{"compound": "Mo(PhMe)2 adsorbed on Mo(110) precovered with 9.1 O per nm²", "system": "surface cell area 1.75 nm²", "method": "r2SCAN+rVV10//rev-vdW-DF2", "remark": "the same calculation in rev-vdW-DF2 missed its lab check on clean surfaces; includes a transfer of charge that depends on the cell, and is probably overstated", "chemisorption or physisorption energy (negative if bound) [eV]": -1.87}
{"compound": "C2H4 on the 2×1 reconstructed Ge(100) surface terminated by one Cl per dimer atom", "system": "molecular adsorption, coverage 0.78 nm⁻²", "method": "ωB97M-V//r2SCAN+rVV10", "remark": "not checked against measurements; at best metastable, as a reacted form is lower in r2SCAN+rVV10", "E_slab+ads − E_slab − E_ads,free [eV]": -0.17}
{"compound": "B2H6 on clean GaAs(110)", "system": "molecular adsorption, coverage 0.74 nm⁻²", "method": "HSE06-D3//r2SCAN+rVV10", "remark": "the same calculation in r2SCAN+rVV10 missed its lab check", "E_slab+ads − E_slab − E_ads,free [eV]": -0.42}
{"compound": "CH3 adsorbed on (110)-oriented, Al/Co-terminated CoAl after prior adsorption of 4.4 AlCl per nm²", "system": "surface cell area 0.91 nm²", "method": "rev-vdW-DF2", "remark": "this method missed its lab check on clean surfaces", "chemisorption or physisorption energy (negative if bound) [eV]": -2.31, "change in adsorption energy relative to the clean surface (positive = weaker binding) [eV]": -0.01}
{"compound": "SiH4/PtSi(011) (b < a < c setting, Si-terminated) with 17.7 Pt/nm² preadsorbed", "system": "surface cell area 1.58 nm²", "method": "rev-vdW-DF2", "remark": "this method missed its lab check on clean surfaces; an adsorbed state may be short-lived; it may split as it lands", "chemisorption or physisorption energy (negative if bound) [eV]": -0.26, "change in adsorption energy relative to the clean surface (positive = weaker binding) [eV]": -0.04}
{"compound": "CH3CH2CH3 on the (101) face of Al/Cu-terminated θ-CuAl2", "method": "rev-vdW-DF2", "remark": "this method missed its lab check", "chemisorption or physisorption energy (negative if bound) [eV]": -0.27, "ΔE_form (ref. CH4(g) and H2(g)) [eV]": 1.06}
{"compound": "Al(N(CH3)2)2(dmap) adsorbed on Al-terminated Ni2Al3(10-11)", "system": "dmap: 1-dimethylamino-2-propoxide", "method": "rev-vdW-DF2", "remark": "this method missed its lab check", "chemisorption or physisorption energy (negative if bound) [eV]": -3.05, "ΔE_f (vs. Al(s), CH4(g), H2O(g), NH3(g), H2(g)) [eV]": 3.27}
{"compound": "NH3 on MeCp-covered Rh(111) (MeCp coverage 1.9 nm⁻²)", "system": "surface cell area 1.57 nm²", "method": "RPBE//rev-vdW-DF2", "remark": "the same calculation in rev-vdW-DF2 missed its lab check on clean surfaces", "chemisorption or physisorption energy (negative if bound) [eV]": -0.20}
{"compound": "PH3 on a clean Si(111) slab with a (2×2) adatom–rest-atom structure", "system": "molecular adsorption, coverage 0.65 nm⁻²", "method": "rev-vdW-DF2//r2SCAN+rVV10", "remark": "the same calculation in r2SCAN+rVV10 missed its lab check; the gap nearly closes, so it's sensitive to the cell and method", "E_slab+ads − E_slab − E_ads,free [eV]": -0.39}
{"compound": "W(NtBu)2(NMe2)2 adsorbed on 4H-SiC(0001), with one H on each top Si atom", "system": "molecular adsorption, coverage 0.64 nm⁻²", "method": "rev-vdW-DF2//r2SCAN+rVV10", "remark": "not checked against measurements", "E_slab+ads − E_slab − E_ads,free [eV]": -0.61}
{"compound": "ring fragment cyclo[CH(SiH3)CHCHCHCH] on Si-terminated ZrSi2(021), axes c < a < b", "method": "rev-vdW-DF2", "remark": "this method missed its lab check", "chemisorption or physisorption energy (negative if bound) [eV]": -1.35, "reaction energy to form it from the gases SiH4, CH4 and H2 [eV]": 4.64}
{"compound": "atomic Br adsorbed on Si-terminated TaSi2(10-12) precovered with 7.9 Br per nm²", "system": "surface cell area 1.53 nm²", "method": "r2SCAN+rVV10//rev-vdW-DF2", "remark": "the same calculation in rev-vdW-DF2 missed its lab check on clean surfaces; the surface itself rearranges; the layer rearranges into a higher form than its reference, and a lower one may exist; an adsorbed state may be short-lived; the layer has a lower arrangement that the search missed; may include a further rebuilding of the surface", "chemisorption or physisorption energy (negative if bound) [eV]": -1.68, "change in adsorption energy relative to the clean surface (positive = weaker binding) [eV]": 1.60}
{"compound": "Zn(C2H5)2 on bare Nb(110)", "system": "molecular adsorption, coverage 0.81 nm⁻²", "method": "r2SCAN+rVV10", "remark": "this method missed its lab check; at best metastable, as a reacted form is lower in r2SCAN+rVV10", "E_slab+ads − E_slab − E_ads,free [eV]": -1.83}
{"compound": "Zr(NEtMe)4 adsorbed on bare GaN(10-10)", "system": "coverage 0.55 per nm², intact", "method": "RPBE-D3//r2SCAN+rVV10", "remark": "not checked against measurements; partly dissociated, with a bond stretched by over 18%", "E_slab+ads − E_slab − E_ads,free [eV]": -4.17}
{"compound": "Sc(acac)3 adsorbed on Al/Sc-terminated Al3Sc(111) precovered with 3.4 C2H5 per nm²", "system": "2.03 nm² cell, acac: acetylacetonate", "method": "RPBE//rev-vdW-DF2", "remark": "the same calculation in rev-vdW-DF2 missed its lab check on clean surfaces; the layer rearranges into a higher form than its reference, and a lower one may exist", "chemisorption or physisorption energy (negative if bound) [eV]": 3.49, "change in adsorption energy relative to the clean surface (positive = weaker binding) [eV]": 2.78}
{"compound": "hexafluorobutadiene adsorbed on a free monolayer of WS2", "system": "molecular adsorption, coverage 0.72 nm⁻²", "method": "ωB97M-V//r2SCAN+rVV10", "remark": "not checked against measurements", "E_slab+ads − E_slab − E_ads,free [eV]": -0.47}
{"compound": "WF6 adsorbed on amorphous Si3N4 with 4.3 F and 4.3 NH per nm²", "system": "coverage 0.86 per nm², intact", "method": "ωB97M-V//r2SCAN+rVV10", "remark": "not checked against measurements; one small patch, and a learned potential made the glass; the surface is metastable, as it has a lower form; at best metastable, as a reacted form is lower in r2SCAN+rVV10", "E_slab+ads − E_slab − E_ads,free [eV]": -0.52}
{"compound": "NO(ads) on NiSi2(111) with Si termination and a precoverage of 15.6 Si/nm²", "system": "surface cell area 1.15 nm²", "method": "optB88-vdW//rev-vdW-DF2", "remark": "the same calculation in rev-vdW-DF2 missed its lab check on clean surfaces; the surface itself rearranges", "chemisorption or physisorption energy (negative if bound) [eV]": -1.79, "change in adsorption energy relative to the clean surface (positive = weaker binding) [eV]": -0.02}
{"compound": "SiH3(NiPr2) on the OH/H-terminated Si0.5Ge0.5(100) surface (OH on each dimer's Si, H on its Ge, on alternate sides of the row)", "system": "molecular adsorption, coverage 0.82 nm⁻²", "method": "rev-vdW-DF2//r2SCAN+rVV10", "remark": "not checked against measurements; one random arrangement of the alloy", "E_slab+ads − E_slab − E_ads,free [eV]": -0.68}
{"compound": "Al(EtCp)Cl2 adsorbed on Al-terminated NiAl(100)", "method": "rev-vdW-DF2", "remark": "this method missed its lab check; an adsorbate's ring lies on the surface, and has nearly left its metal", "chemisorption or physisorption energy (negative if bound) [eV]": -3.32, "formation energy relative to Al(s), CH4(g), HCl(g) and H2(g) [eV]": 1.40}
{"compound": "octafluorocyclobutane adsorbed on bare AlN(10-10)", "system": "molecular adsorption, coverage 1.08 nm⁻²", "method": "rev-vdW-DF2//r2SCAN+rVV10", "remark": "not checked against measurements", "E_slab+ads − E_slab − E_ads,free [eV]": -0.44}
{"compound": "Si2Cl6* on β-Ga2O3(010) fluorinated with 2.9 on-top and 8.7 bridging F per nm²", "system": "molecular adsorption, coverage 0.73 nm⁻²", "method": "HSE06-D3//r2SCAN+rVV10", "remark": "not checked against measurements; the surface is metastable, as it has a lower form", "E_slab+ads − E_slab − E_ads,free [eV]": -0.99}
{"compound": "RuOF4(ads) on C2H5-precovered Ru(0001) with a C2H5 areal density of 4.9 × 10^14 cm⁻²", "system": "surface cell area 1.02 nm²", "method": "rev-vdW-DF2", "remark": "this method missed its lab check on clean surfaces; the layer has a lower arrangement that the search missed; the search may have missed a lower arrangement of the layer", "chemisorption or physisorption energy (negative if bound) [eV]": -4.71, "change in adsorption energy relative to the clean surface (positive = weaker binding) [eV]": -0.10}
{"compound": "SiH3(NMe2) adsorbed on bare TiC(100)", "system": "molecular adsorption, coverage 0.82 nm⁻²", "method": "r2SCAN+rVV10", "remark": "this method missed its lab check; at best metastable, as a reacted form is lower in r2SCAN+rVV10", "E_slab+ads − E_slab − E_ads,free [eV]": -1.72}